First-principles data

Task: estimate the r2SCAN+rVV10 result for K₈P₂S in Immm.
Answer: splitting of the top two valence bands 0.00 eV

Q: What does r²SCAN give for Ca₂Cu₃PdSn₄ in P4̄m2?
A: The Pd 4d orbital occupancy per atom is 9.4, the occupied Pd 4d band center relative to the Fermi level is -3.35 eV, the Cu 3d orbital occupancy per atom is 9.8, the occupied Cu 3d band center relative to the Fermi level is -3.33 eV, the Sn 5s orbital occupancy per atom is 1.6 and the occupied Sn 5s band center relative to the Fermi level is -7.52 eV.

Q: What does r2SCAN+rVV10 give for C₁₂H₈Cl₂N₂ in P2₁/c?
A: The theoretical band-gap energy is 2.0 eV.

Q: What does r2SCAN+rVV10 give for Cs4SnS4 in P42/nmc?
A: The S-site V_zz is 14.2 ×10²¹ V/m², the η of the EFG at S is 0.13, the magnitude of the S quadrupole coupling constant is 23.8 MHz and the maximum sulfur nuclear quadrupole resonance (NQR) frequency is 11.9 MHz.

Task: estimate the r²SCAN result for BaH₂PbPt in P6₃/mmc.
Answer: volume per atom 19 Å^3/atom

Task: estimate the r2SCAN+U result for F₇MnYb in P2₁.
Answer: m(Yb) -0.98 μ_B and m(Mn) 2.47 μ_B

Task: estimate the r²SCAN result for IO₄PbRe in Pmn2₁.
Answer: electron density-of-states effective mass 4.6 mₑ, conduction-band effective DOS at room temperature 2.5e+20 cm⁻³, ΔE to next CB 0.00 eV, hole effective mass 0.73 mₑ, m*_DOS,h 6.4 mₑ and effective density of states in the valence band at room temperature 4.1e+20 cm⁻³

Task: estimate the r²SCAN result for Zr2MnRu in P4/mmm.
Answer: Zr 4d orbital occupancy per atom 3.1, occupied Zr 4d band center relative to the Fermi level -2.40 eV, Mn 3d orbital occupancy per atom 5.7, occupied Mn 3d band center relative to the Fermi level -2.52 eV, Ru 4d orbital occupancy per atom 7.4 and occupied Ru 4d band center relative to the Fermi level -2.68 eV